DFT results

| compound | symmetry | case | method | result |
|---|---|---|---|---|
| Mg4GeSiO8 | P3m1 | neutral O vacancy (site 4 of 4), 28 atoms per supercell | PBE0@PBE | computed widest gap near the Fermi level 4.707 eV; computed gap between filled and empty levels 4.707 eV |
| NbWMoSi6 | Fmm2 | - | DFT (PBEsol) | formation energy -0.5 eV per atom |
| ordered Si0.5Sn0.375Ge0.125 | P-43m | - | DFT (PBEsol) | Vickers hardness (empirical estimate) 6.150 GPa; longitudinal speed of sound in a polycrystal 5.204 km/s; transverse speed of sound in a polycrystal 3.038 km/s; elastic Debye temperature 341.0 K |
| 1T-HfSe2 | P-3m1 | two-dimensional (2D) nanosheet, 2-layer | PBE+D3(BJ) | cleavage energy 0.5 J/m² |